Calculated properties

| Formula | Symmetry | Case | Functional | Remark | Result | measured |
|---|---|---|---|---|---|---|
| ZnInPS | R3m | - | DFT (r2SCAN) | - | r2SCAN Boltzmann-transport lattice thermal conductivity κl along the best-conducting direction at 300 K 15.05 W/mK; r2SCAN gain in phonon thermal conductivity at 300 K with all elements monoisotopic 1.53 % | - |
| RbTlSiS3 | C2/m | - | r²SCAN+rVV10 | - | total magnetic moment per atom 0.0 μB per atom | - |
| Ag2HgSnTeS3 | P1 | - | DFT (r2SCAN) | - | V/N 27 Å³ per atom | - |
| LaIr2O6 | P-31m | - | DFT (r2SCAN) | - | modulus of rigidity 43 GPa; elastic modulus 118 GPa | - |
| Li2ZnSnS4 | Pmn21 | - | DFT (r2SCAN) | - | V/N 21 Å³ per atom | - |
| AgCu2AsS4 | I-42m | - | DFT (r2SCAN) | - | r2SCAN Boltzmann-transport lattice thermal conductivity κl along the best-conducting direction at 300 K 1.34 W/mK | - |
| Mg3TcN4 | Pmn21 | - | DFT (r2SCAN) | - | total magnetic moment per atom 0.1 μB per atom | - |
| GaAsSe3 | Cmc21 | - | r²SCAN with the gap of HSE06, with independent particles | - | highest principal refractive index n_max (λ → ∞) 4.02; E0 (Wemple-DiDomenico model) 3.1 eV | - |
| GeV3O9 | P4/ncc | - | r²SCANh | - | ΔEf -2.4 eV/atom | - |
| rynersonite (CaTa2O6) | - | - | hybrid DFT (HSE06) | - | ΔEf -3.1 eV/atom | - |
| Mg2CoCr3S8 | R-3m | - | DFT (r2SCAN) | without scattering by spins | lattice contribution to the thermal conductivity along a at 300 K (Boltzmann transport, r2SCAN functional) 19.98 W/mK; r2SCAN lattice thermal conductivity κL in the b direction at 300 K from the phonon Boltzmann equation 19.98 W/mK; κph ∥ c (300 K, BTE, r2SCAN) 20.61 W/mK; average lattice thermal conductivity κL at 300 K without isotope scattering (Boltzmann transport equation, r2SCAN) 20.54 W/mK; r2SCAN Boltzmann-transport lattice thermal conductivity κl along the best-conducting direction at 300 K 20.61 W/mK | - |
| bcc Fe | Im-3m | (411) surface | r²SCAN+rVV10 | - | vacuum work function 3.9 eV | Fe (α, Im-3m): work function = 4.5 eV (thermionic) |
| GeS2F12 | Pnnm | - | the Bethe-Salpeter equation for an X-ray absorption spectrum (on r²SCAN's bands) | at one of F's 4 sites | BSE absorption cross-section at the first F K-edge peak 2.88 Mb | - |
| MgFeTi4O10 | Amm2 | - | DFT (r2SCAN) | - | crystal density 3.93 g/cm3; signed distance to the hull of all other phases (positive above) 9 meV atom⁻¹; crystal binding energy relative to isolated atoms 6.40 eV/atom | Mg0.5Fe0.5Ti2O5 (alloy, pseudobrookite, Cmcm): density = 3.904 g/cm³ (X-ray) |
| Cu6Au5Si | Immm | - | DFT (r2SCAN) | - | V/N 14 Å³ per atom | - |
| (116)-oriented Cu3GaTe4 surface | I-42m | - | r²SCAN+rVV10 | - | surface energy 0.6 J/m2 | - |
| Sc6S5 | C2/m | - | DFT (r2SCAN) | - | total magnetic moment per atom 0.0 μB per atom | - |
| Li5YS4 | Immm | - | evGW0 from r²SCAN | - | lowest direct quasiparticle bandgap at the evGW₀ level 4.63 eV | - |
| MgCd2Se2S | Cmc21 | - | strained cells' levels (r²SCAN, without spin-orbit coupling) | - | electron deformation potential 3.5 eV | - |
| Y2Mn5Co12 | R3m | wavelength: 633, thickness: 10 | DFT (r2SCAN) | - | mean absorption cross section per unit volume of a small sphere in water at wavelengths from 400 to 700 nm 13.2 μm² per μm³; mean absorption cross section per unit volume of a small sphere in water at wavelengths from 700 to 1350 nm 5.0 μm² per μm³; mean imaginary relative permittivity ε″ due to interband transitions in the 800–2500 nm range 41.0 | - |
| B11 ZrAg | P4/nmm | - | phonons alone in PBEsol, at 300 K | - | electron mean free path at 300 K 9.3 nm | - |
| AcFeO3 | Pm-3m | (110) surface | r²SCAN+U | - | ionization potential (IP) 5.8 eV | - |
| ordered Rb0.25Na0.75Ag2 | R3m | - | DFT (r2SCAN) | - | product λ⟨ω²⟩ of EPC constant and mean square phonon frequency 27.9 meV²; logarithmic moment ω_log of the Eliashberg spectral function at the r2SCAN level, after any spin-orbit correction 8.5 meV | - |
| Cu2InGaTe4 | I-4 | temperature: 300, mass of: Te, mass: 79.0 | Boltzmann equation in r²SCAN+rVV10, with Te's mass set to 79 | - | directionally averaged κL at 300 K from the r2SCAN phonon BTE with one element's mass altered 8.15 W/mK; largest eigenvalue of κ_lat (r2SCAN, phonon BTE, T = 300 K, one element's mass altered) 8.26 W/mK; minimum over directions of the lattice thermal conductivity κl at 300 K from r2SCAN Boltzmann transport with mass substitution on one element 7.93 W/mK; ratio of κph along the most conductive direction to that along the least conductive at 300 K with one element assigned a different mass (Boltzmann transport, r²SCAN meta-GGA) 1.04; r2SCAN BTE isotope-pure κph at T = 300 K, averaged over directions, with one element assigned a different mass 8.20 W/mK; mean phonon Γ/ω at 300 K (r2SCAN BTE, atomic mass of one species altered) 1.96 % | - |
| Ti4ZnN2 | Cmcm | - | r²SCAN, with independent particles | - | imaginary refractive index k of the film at 193 nm 1.82; film refractive index at 193 nm 1.81 | - |
| AuGeTe | Pmn21 | - | r²SCAN+rVV10, from the Fermi surface | - | mean intraband plasma frequency 3.71 eV | - |
| BaGe4O9 | P321 | - | Boltzmann equation in r²SCAN | - | fractional contribution of intermode tunnelling to κph at T = 300 K from the phonon Boltzmann equation in r2SCAN 15.35 %; average phonon linewidth-to-frequency ratio at 300 K from the Boltzmann transport equation with r2SCAN 1.36 % | - |
| Bi3AsTe6 | R3m | - | AMSET without the carriers' screening of phonons (r²SCAN's bands fitted to HSE06's, with spin-orbit coupling) | - | n-type Seebeck coefficient S (10¹⁹ cm⁻³, 900 K, AMSET) -108 uV/K; 1/τ_POP (electrons, pure crystal, 900 K) 111.6 per ps; polar optical phonon (POP) fraction of intrinsic electron scattering at 900 K 88 % | - |
| pyrochlore Cd2Ta2O7 | - | - | DFT (r2SCAN) | - | lattice contribution to the thermal conductivity along a at 300 K (Boltzmann transport, r2SCAN functional) 2.00 W/mK; r2SCAN lattice thermal conductivity κL in the b direction at 300 K from the phonon Boltzmann equation 2.00 W/mK; κph ∥ c (300 K, BTE, r2SCAN) 2.00 W/mK; MFP below which phonons contribute 50% of κ_lat at 300 K (r²SCAN, BTE) 2.1 nm; average lattice thermal conductivity κL at 300 K without isotope scattering (Boltzmann transport equation, r2SCAN) 2.01 W/mK; τ_4ph⁻¹/τ_tot⁻¹ for heat-carrying modes (r2SCAN-BTE, T = 300 K) 31.0 % | - |
| rhombohedral ZnIn2S4 | R3m | - | strained cells' stresses (r²SCAN+rVV10) | - | longitudinal modulus used as AMSET input 80 GPa | - |
| MnFeGaO4 | Imma | temperature: 300 | Boltzmann equation in PET-OMat, on a structure that the potential relaxed and DFT didn't | - | mode-averaged relative phonon linewidth ⟨Γ/ω⟩ (MLFF + BTE, 300 K) 2.13 %; relative coherence contribution to the lattice thermal conductivity at 300 K (BTE, machine-learned potential) 4.02 %; four-phonon scattering fraction for heat-carrying phonons at 300 K (BTE, MLIP) 3.4 %; phonon mean-free-path at a normalised accumulated thermal conductivity of 0.5 at 300 K (Peierls–Boltzmann equation, ML interatomic potential) 82.4 nm | - |
| BaMnPF | P4/nmm | - | DFT (r2SCAN) | - | ΔEf -2.2 eV/atom | - |